First-principles data

Compound, Case, Functional, Remark, Result
"Cl-terminated Si(100)-(2×1), one Cl per dimer atom", "etch step (*Ge)(*Si)(*SiCl)SiCl → the surface without it + SiCl2(g) (SiCl2 leaving, with its neighbour's Cl; Ge in place of one of the site's Si neighbours), 1.18 nm² supercell", r2SCAN+rVV10, not checked against measurements; for the first to leave a perfect terrace, "reaction energy to the adsorbed products, before desorption 4.82 eV"
*RuH2(PF3)4 + *H → *RuH(PF3)4 + *H2 on Ru(0001), -, RPBE//rev-vdW-DF2, "this method puts whole depositions too far uphill; an adsorbed state has a lower form, perhaps behind a barrier; a bond is so stretched that an adsorbate may be little more than its pieces", "reaction energy relative to isolated adsorbed species, without coadsorbate interactions -0.18 eV"
"bare WC(0001), ending in W", "reaction Ru(EtCp)2 → C14H17Ru* + H* (by C-H scission; Ru(EtCp)2 = bis(ethylcyclopentadienyl)ruthenium) at a full inhibitor layer of aniline (bound by aniline → C6H6N* + ½ H2; 3.4 per nm²), surface cell area 0.88 nm²", r2SCAN+rVV10, not checked against measurements; other bonds change too, energy change of reaction from isolated reactants to adsorbed products -0.15 eV
bond scission of adsorbed C2H6 that gives C2H5* and H* on rhodium (111), -, RPBE//rev-vdW-DF2, not checked against measurements, "reaction energy relative to isolated adsorbed species, without coadsorbate interactions 0.33 eV"
the reaction SiHOCH3* → CH3O* + SiH* on Si-terminated HfSi(210) (axes b < c < a), -, rev-vdW-DF2, not checked against measurements, "reaction energy relative to isolated adsorbed species, without coadsorbate interactions 0.12 eV"
ring cleavage of surface-bound cyclo[CCHCH(O)CHCH] to give the open-chain species CHCH(O)CHCHC* on W(110), -, RPBE//rev-vdW-DF2, not checked against measurements, "reaction energy relative to isolated adsorbed species, without coadsorbate interactions -0.50 eV"
the reaction cyclo[C(CHCH2)CCCHCH]* → cyclo[C(CHCH)CCCHCH]* + H* on Si-terminated NiSi2(111), -, optB88-vdW//rev-vdW-DF2, not checked against measurements, "reaction energy relative to isolated adsorbed species, without coadsorbate interactions 0.15 eV"
reaction Ti(N(CH3)2)2(NH2)(Cp)* → Ti(N(CH3)2)2Cp(NH)* + H* on N/Ti-terminated TiN(100), -, RPBE//rev-vdW-DF2, this method puts whole depositions too far uphill, "reaction energy relative to isolated adsorbed species, without coadsorbate interactions 0.38 eV"
"CHCHCCH(a) → CHCHC(a) + CH(a), θ-CuAl2(001), Al termination", -, rev-vdW-DF2, not checked against measurements, "reaction energy relative to isolated adsorbed species, without coadsorbate interactions -0.38 eV"
the reaction CH3N(CH2)CH3* → CH3N(CH2)CH2* + H* on Al/Ir-terminated IrAl(110), -, rev-vdW-DF2, not checked against measurements, "reaction energy relative to isolated adsorbed species, without coadsorbate interactions -0.50 eV"
reaction Ir(EtCp)* → Ir(cyclo[C(CHCH3)CHCHCHCH])* + H* on Si-terminated IrSi(011) (axes b < a < c), -, r2SCAN+rVV10//rev-vdW-DF2, this method puts whole depositions too far uphill, "reaction energy relative to isolated adsorbed species, without coadsorbate interactions -0.31 eV"
hydroxylated m-ZrO2(-111) with 4.5 bridging OH/nm², "reaction O-H* + Hf(NMe2)4 → O-Hf(NMe2)3* + HNMe2 (Hf(NMe2)4 = tetrakis(dimethylamido)hafnium) at a full inhibitor layer of acetylacetone (enol) (bound by Hacac + OH* → C5H7O2* + H2O; 3.0 per nm²), surface cell area 1.33 nm²", ωB97M-V//r2SCAN+rVV10, not checked against measurements; the separated products may be too high, "reaction energy including product desorption, relative to the separated reactants 0.86 eV"
scission of surface-bound CCHCHCCHC into surface-bound CCHCHC and CHC on Ni(111), -, optB88-vdW//rev-vdW-DF2, not checked against measurements, "reaction energy relative to isolated adsorbed species, without coadsorbate interactions 0.30 eV"
(100)-(2×1) Si0.5Ge0.5 with one H on each dimer atom, "etch step (*Ge)(*GeH)(*Si)SiH + F2(g) → (*Ge)(*Si)SiHF + *GeHF (F2 breaking the Si-Ge dimer bond), four-coordinate silicon site, initial bond distances 1.49 Å to hydrogen, 2.36 Å to silicon, 2.40 and 2.45 Å to germanium, 1.22 nm² cell", HSE06-D3(BJ)//r2SCAN+rVV10, not checked against measurements; one random arrangement of the alloy, "energy of reaction, separated reactants to product -6.95 eV; energy of reaction at the most stable site found, referenced to the separated reactants -7.05 eV"
"TiSi2(131) surface step SiH3N(CH3)2(ad) → SiH2N(CH3)2(ad) + H(ad) (Strukturbericht C54, Si/Ti-terminated, cell edges a < b < c)", -, rev-vdW-DF2, not checked against measurements, "reaction energy relative to isolated adsorbed species, without coadsorbate interactions -0.66 eV"
the reaction SiCl2F* → SiCl2* + F* on Ru/Si-terminated CsCl-type RuSi(110), -, r2SCAN+rVV10//rev-vdW-DF2, not checked against measurements, "reaction energy relative to isolated adsorbed species, without coadsorbate interactions 0.88 eV"